Calculated properties

PBEsol on HSE06 geometries predicts that the Sc–Ge complex (Sc(Zr)–Ge(Zr)) in monoclinic ZrO₂ (charge 0, spin 1/2, about C1 symmetry, nucleus: Zr with 7 O at 2.08 to 2.22 Å, 3.17 Å from the atom with the most spin) (remark: a lower, rearranged state exists; the isotropic part lacks core polarization) has an axial ⁹¹Zr hyperfine coupling b (A∥ = a + 2b) of 0.23 MHz.
r2SCAN+rVV10//rev-vdW-DF2 predicts that the loss of one O atom from adsorbed MoOF₄ to the Mo(110) surface, leaving MoF₄* and O*, at a CO precoverage of 10.7 per nm² (1.12 nm² cell) (remark: the same calculation in rev-vdW-DF2 missed its lab check on clean surfaces' barriers; a ligand has nearly left the adsorbed molecule; the barrier may be far too high, as the path may not begin at the reactant's lowest pose; the saddle has no imaginary mode on a rigid slab) has an activation barrier from the adsorbed reactant of 0.62 eV.
PBEsol ΔSCF on r2SCAN+rVV10 geometries predicts that a C atom (in C2H6N; bonded to 3 H and N; one of 2 alike) of reacted ZrCp(NMe2)3 (split into C9H17FN2Zr (with F from the slab, on F) and C2H6N (on Si)) on (2×1)-reconstructed Si(100) surface with each dimer atom capped by one F (coverage 0.85 per nm²) (remark: not checked against measurements; other products may be lower) has a core-level C 1s binding-energy shift (relative to C bonded to 3 H and N in gaseous ZrCp(NMe2)3) of 0.15 eV.
r²SCAN gives an O atom (bonded to 2 Ga and 1 Zn; 3.39 Å from the defect) at an O vacancy holding two H (charge +2; as one H on metal and a hydroxyl; the missing O was bonded to 1 Ga and 2 Zn; nearest metals Ga at 1.9 Å, Zn at 2.0 Å, Zn at 2.5 Å, Ga at 3.3 Å and Zn at 3.4 Å) in amorphous InGaZnO_x (In/Ga/Zn molar ratio 1/1/2) (remark: such values missed their lab check; a learned potential made the glass) a quadrupole coupling C_Q of ¹⁷O of 4.76 MHz and a field-gradient asymmetry η of 0.12.
r2SCAN+rVV10 predicts that an N atom (in a molecule with no bond to the surface; bonded to 2 C and Hf; accepting an H bond from N; one of 4 alike) of intact adsorbed Hf(NEtMe)4 on β-Si₃N₄(0001) (6.0 NH₂/nm², 6.0 NH/nm²) (coverage 0.67 per nm²) has a shortest bond length N-C of 1.45 Å, a longest bond length N-C of 1.46 Å, a bond length N-Hf of 2.05 Å, a hydrogen-bond length from H to its acceptor (accepted from N) of 2.37 Å and a height above the adsorbate-free surface's top heavy atom of 3.0 Å.
HSE06 ΔSCF on r2SCAN+rVV10 geometries gives a C atom (in C6H18ClInSbSi2; bonded to 3 H and Si; one of 6 alike) of the adsorbed product of the step O-InCl2* + Sb(SiMe3)3 → O-InCl(Sb(SiMe3)2)* + SiMe3Cl (earlier: InCl3 monomer binds at O-H and loses Cl as HCl) on α-cristobalite SiO2(101) with 4.9 single silanols per nm² (coverage 0.61 per nm²) (remark: not checked against measurements; the product may have lower forms; less sure, as electrons probably drifted into a level that the hole pulls down) a core-level C 1s binding-energy shift (relative to C bonded to 3 H and Si in gaseous Sb(SiMe3)3) of 0.22 eV.
rev-vdW-DF2 gives a 5-layer stack of H-MoTe2 in AbA BcB AbA BcB CaC stacking (sites lettered from the bottom, anions in capitals) (remark: not checked against measurements) a mean electrostatic potential at layer 2's atoms minus layer 1's (from the bottom) of -43.4 mV, a mean electrostatic potential at layer 3's atoms minus layer 2's (from the bottom) of 51.2 mV, a mean electrostatic potential at layer 4's atoms minus layer 3's (from the bottom) of -55.7 mV and a mean electrostatic potential at layer 5's atoms minus layer 4's (from the bottom) of -65.9 mV.
harmonic transition-state theory on r2SCAN+rVV10//rev-vdW-DF2 gives the reaction TiI* → Ti* + I* on Al-terminated Al3Ti(110) precovered with 10.7 C per nm² (1.4 nm² cell) (remark: the same calculation in rev-vdW-DF2 missed its lab check on clean surfaces' barriers; the surface itself rearranges; the layer has a lower arrangement that the search missed; may include a further rebuilding of the surface) a log10 of the forward rate constant in s⁻¹ (200 °C) of 9.3, a log10 of the forward rate constant in s⁻¹ (300 °C) of 9.8 and a log10 of the forward rate constant in s⁻¹ (400 °C) of 10.2.
ωB97X-D3(BJ) predicts that the transition state of the gas-phase abstraction Pt(CH3)3Cp + CH3 → Pt(CH2)(CH3)2Cp + CH4 (doublet path) has a C-H distance (breaking bond) of 1.31 Å, a C-H Mayer bond order (breaking bond) of 0.56, a C-H distance (forming bond) of 1.39 Å and a C-H Mayer bond order (forming bond) of 0.50.
r2SCAN molecular dynamics gives one impact of a neutral 25 eV Ar atom on unsupported monolayer graphene (incident along the normal, on a line that passes 0.76 Å from C at the top and 0.86 Å from C at the top, slab at 0 K, depths below the host's highest atom, negative above it) (remark: one trajectory, not a mean) a depth of the projectile (at 74.2 fs) of -1.50 Å and a depth of the projectile (at 99.3 fs) of -2.11 Å.
r2SCAN-D4//ωB97X-D3(BJ) gives gaseous FeCpEt(CO)2 (name: dicarbonyl(cyclopentadienyl)(ethyl)iron) (remark: not checked against measurements; the double hybrid and the other functionals disagree) an adiabatic electron affinity of 0.45 eV.
rev-vdW-DF2 on r2SCAN+rVV10 geometries gives the reaction Si-O + H2S → Si-SH + H-O of one molecule with one Si-O bond in amorphous SiOCN containing 11 atomic percent hydrogen (modeled as Si₄₀O₄₀N₁₈C₁₀H₁₄) (at one 1.61 Å bond picked as typical, with the attacked Si bonded to 2 O, 1 N and 1 C, and the leaving O to 2 Si at an angle of 152° to the bond) (remark: barely checked against measurements; the glass is a bond-switching model; probably about 0.2 eV too low, to judge by coupled cluster on molecules; the attacked bond doesn't fully break) a transition-state energy (relative to the free gas and the empty glass) of 2.32 eV and an activation barrier (from the molecule's lowest state beside the bond) of 1.80 eV.
r2SCAN+rVV10 gives a C atom (bonded to 3 F and C; one of 2 alike) of intact adsorbed hexafluoroacetylacetone (enol) on clean AlN(101̄0) surface (coverage 1.08 per nm²) (remark: at best metastable, as a reacted form is lower) a shortest bond length C-F of 1.31 Å, a longest bond length C-F of 1.50 Å, a bond length C-C of 1.49 Å and a height above the adsorbate-free surface's top heavy atom of 2.9 Å.
RPBE ΔSCF on r2SCAN+rVV10 geometries gives a C atom (in a molecule with no bond to the surface; bonded to 3 H and O) of intact adsorbed MeOH on TiN(111), with a full layer of O in the places of the next N, and H on one O in three (coverage 1.08 per nm²) (remark: not checked against measurements; an idealized termination; the hole is probably overscreened in this small cell; a charge-transfer final state, so the main line may lie higher) a core-level C 1s binding-energy shift (relative to C bonded to 3 H and O in gaseous MeOH, after adding the adsorbate-free surface's work function) of -1.78 eV.
LAK on r2SCAN geometries predicts that an O atom (bonded to 2 In, 1 Ga and 1 Zn; 3.40 Å from the defect) at an O vacancy holding one H (charge +1; as H on metal; the missing O was bonded to 2 In, 1 Ga and 1 Zn; nearest metals Ga at 1.6 Å, Zn at 2.1 Å, In at 2.4 Å, In at 2.5 Å and Ga at 3.2 Å) in amorphous InGaZnO_x (In/Ga/Zn molar ratio 4/1/1) (remark: such values missed their lab check; a learned potential made the glass) has a quadrupole coupling C_Q of ¹⁷O of 1.47 MHz.
r2SCAN-D4//ωB97X-D3(BJ) predicts that the gas-phase dissociation Hf(NMe2)3(OSiH3) → Hf(NMe2)2(OSiH3) + NMe2 (remark: not checked against measurements) has a bond dissociation energy at 0 K of 3.85 eV.